- N_O near the SiO₂/Al₀.₂₅Ga₀.₇₅N heterointerface on the polar faces, 2.2 Å into the amorphous SiO2 from interface 1, the metal face, (0001), of Al0.25Ga0.75N against SiO2, at a site bonded to 2 Si, Fermi level at the VBM of Al0.25Ga0.75N, against N2 molecules and O2 molecules: r2SCAN meta-GGA (remark: one site in one model; not checked against measurements) defect formation energy in charge state +1 4.76 eV, defect formation energy in charge state 0 5.09 eV
- Al(CH3)2 adsorbed on Al-terminated Al3Ta(110) precovered with 17.2 F per nm², 1.4 nm² cell: RPBE//rev-vdW-DF2 (remark: the same calculation in rev-vdW-DF2 missed its lab check on clean surfaces; the surface itself rearranges; the layer rearranges into a lower form than its reference; may include a further rebuilding of the surface; the layer is metastable) formation energy relative to Al(s), CH₄(g) and H₂(g) 0.70 eV
- NH₂ on NbSi₂(10-12) with Si termination and an N precoverage of 5.9 per nm², 1.53 nm² cell: optB88-vdW//rev-vdW-DF2 (remark: the same calculation in rev-vdW-DF2 missed its lab check on clean surfaces; the surface itself rearranges; the layer has a lower arrangement that the search missed) formation energy relative to NH₃(g) and H₂(g) -1.24 eV, change in E_ads with respect to the pristine surface (positive = less strongly bound) 0.05 eV
- O interstitial near the amorphous ZrO₂/amorphous Al₂O₃ interface, 5.3 Å into the amorphous ZrO2 from interface 1, bonded to 3 Zr at charge +2, bonded to 3 Zr at charge -2, Fermi level at the VBM of amorphous ZrO2, against O2 molecules: r2SCAN meta-GGA (remark: one site in one model; the defect moves or rebonds away from this site; not converged with the cell's size; its depth differs with its charge; not checked against measurements) defect formation energy in charge state +2 0.08 eV
- Ga vacancy near the interface between Al₂O₃ and In₀.₅Ga₀.₅As(110), 1.0 Å into the In0.5Ga0.5As from interface 1, the upper (110) face of In0.5Ga0.5As against Al2O3, at a site bonded to 3 As + 1 O, Fermi level at the VBM of In0.5Ga0.5As, against α-Ga: HSE06 hybrid DFT (remark: one site in one model; includes a wider rearrangement of the stack; a hybrid's energy for a metal is a doubtful reference; not checked against measurements) defect formation energy in charge state 0 2.26 eV, defect formation energy in charge state -3 4.08 eV
- interstitial oxygen close to the interface of o-Hf₀.₅Zr₀.₅O₂(100) with amorphous SiO₂, 0.1 Å into the orthorhombic Hf0.5Zr0.5O2 from interface 1, bonded to 2 Hf + 1 Zr at charge +1, bonded to 1 Hf + 1 Si + 1 Zr at charge -2, Fermi level at the VBM of orthorhombic Hf0.5Zr0.5O2, against O2 molecules: r2SCAN meta-GGA (remark: one site in one model; the defect moves or rebonds away from this site; not checked against measurements) defect formation energy in charge state +1 -0.09 eV, defect formation energy in charge state 0 0.88 eV, defect formation energy in charge state -1 2.60 eV, defect formation energy in charge state -2 3.41 eV
- O adatom on Ir(211) already carrying 12.8 F atoms/nm², 1.09 nm² cell: r²SCAN+rVV10//rev-vdW-DF2 (remark: the same calculation in rev-vdW-DF2 missed its lab check on clean surfaces; the layer rearranges into a higher form than its reference, and a lower one may exist) formation energy relative to H₂O(g) and H₂(g) 0.98 eV, change in E_ads with respect to the pristine surface (positive = less strongly bound) 1.21 eV
- CH₃C(CH₂)CH₂ adsorbate on NiAl(100), Al-terminated: r²SCAN+rVV10//rev-vdW-DF2 (remark: the same calculation in rev-vdW-DF2 missed its lab check) formation energy relative to CH₄(g) and H₂(g) 2.21 eV